Computed values

Formula, Symmetry, Case, Theory, Remark, Result, measured
Co6Ge6Hf, "P6/mmm, #191", -, GGA-PBE, -, ΔHf -0.30 eV/atom, -
cubic NZr, -, "ε_biax = +1.5% in the (001) plane, all other strains zero", GGA-PBE, without LO-TO splitting, ω_max(Γ) 472 cm⁻¹, -
BiO6PbSb, "P312, #149", -, MACE-MPA-0 (machine-learned potential), -, ΔHf -1.34 eV/atom, -
CsCrP2Se7, C2, +1% uniaxial strain along [100], GGA-PBE, -, a 9.320 Å; length of lattice vector b 10.27 Å; length of lattice vector c 7.428 Å; D_calc 3.779 g/cc; average nearest-neighbor distance ⟨dNN⟩ 2.397 Å; minimum first-shell distance around Cr 2.542 Å, -
CdSeSnTe, "Ima2, #46", -, SevenNet-0 (machine-learned potential), without LO-TO splitting, ω_max(Γ) 158 cm⁻¹, -
CNi3Pb, "Pm-3m, #221", cell parameters taken from MgCNi3, r²SCAN, -, D(E) averaged from about 0.2 eV below to about 0.2 eV above EF 0.474 states/eV per atom; maximum local spin moment 0.000 μB, -
Cd2STe, P3m1, -, PET-OMat-S (machine-learned potential), -, average volume per atom 31.0 Å^3/atom, -
IrLaO6Pb2, "R-3, #148", -, MACE-MPA-0 (machine-learned potential), -, "elastic stiffness coefficient c44 34.11 GPa; ν_VRH 0.356; polycrystalline longitudinal sound velocity 3.556 km/s; speed of sound (shear waves, polycrystal) 1.682 km/s; ΘD (elastic) 225.9 K", -
Cd2MgSe4Zn, "Amm2, #38", -, revPBE, -, calculated bandgap 1.17 eV, -
BaO6SrZr2, "P4/mmm, #123", +1% (001) biaxial strain, r²SCAN, -, calculated bandgap 3.71 eV, -
Te, "Pm-3m, #221", at 2 gigapascals, LDA, -, D(E) averaged from about 0.2 eV below to about 0.2 eV above EF 0.526 states/eV per atom; average band velocity magnitude at EF 16.46 10⁵ m/s, -
rock-salt NbC, Fm-3m, -, LDA, -, D_calc 8.017 g/cc; average nearest-neighbor distance ⟨dNN⟩ 2.215 Å; a 4.430 Å; mean distance d_avg of the 6 nearest atoms from the C site 2.215 Å, "density = 7.82 g/cm³ (face-centred cubic), a = 4.461 Å (γ, fcc (rock-salt))"
Ag6AuPd, "P4/mmm, #123", -, MS2, -, D(E) averaged from about 0.2 eV below to about 0.2 eV above EF 0.231 states/eV per atom, -
CIn2S, "P3m1, #156", +1% (0001) biaxial strain, GGA-PBEsol, -, a 3.828 Å; length of lattice vector c 6.590 Å; D_calc 5.435 g/cc; average nearest-neighbor distance ⟨dNN⟩ 2.278 Å; minimum first-shell distance around S 2.556 Å; maximum distance from S to its first-shell neighbors 2.745 Å, -
Ga2HgS4, "Aem2, #39", -, PW91, doubtful, directional harmonic mean hole mass ⟨1/mh*⟩⁻¹ 0.949 m₀, -
HfSTe, -, 2D sheet, GGA-PBEsol, -, D(E) averaged from about 0.2 eV below to about 0.2 eV above EF 0.247 states/eV per atom, -
MoO6W, "P4cc, #103", -, HSE06@PBE, -, calculated bandgap 2.46 eV, -
CsF4Sc, "I-4m2, #119", -, SCAN, -, average volume per atom 20.3 Å^3/atom, -
GeN4Si2, "Imma, #74", +1.12% shear deformation between [010] and [001], HSE06@PBE, -, calculated smallest direct gap 3.146 eV, -
Ag2PdSn, Pm, -, r²SCAN+rVV10, -, average volume per atom 17.5 Å^3/atom, -
2H delafossite AlCuO2, -, -, GGA-PBEsol, -, calculated bandgap 1.95 eV, -
CNNbTa, "P3m1, #156", uniaxial strain ∥ [1-100]: +1%, GGA-PBE, -, D(E) averaged from about 0.2 eV below to about 0.2 eV above EF 0.525 states/eV per atom; average band velocity magnitude at EF 3.639 10⁵ m/s; elastic strain energy 1.518 meV per atom; uniaxial stress σ (positive in tension) 4.495 GPa, -
Se6SnWZr, "P3m1, #156", -, WC, -, calculated bandgap 0.00 eV, -
Al10TiW, "P312, #149", uniaxial strain ∥ [0001]: -1%, EAM (force field), -, average volume per atom 16.9 Å^3/atom, -